First-principles data

A neutral Te-on-Cu antisite in monoclinic Na₂Cu₂TeO₆ in C2/m, #12 (calculated in a cell of 33 atoms) was studied in DFT (r2SCAN), where its mean outward NN displacement Δr around the defect equals 0.150 Å and its maximum host-atom displacement equals 0.521 Å.
Within DFT (PBE), the (11-20) surface of SnGeSeTe in R3m (4.2 Å film) is found to have a VBM depth below vacuum of 4.63 eV.
Within DFT (PBEsol), rhombohedral SnHfO₃ in R3̄, #148 (remark: doubtful: it includes the strain energy of another functional's geometry) is found to have a formation energy from the elements of -2.65 eV/atom.
Within PBEsol+U, a neutral O self-interstitial in tetragonal BaSr₂Ti₃O₉ in P4/mmm, #123 (calculated in a cell of 30 atoms) is found to have a net μ_spin per cell of 2 Bohr magnetons.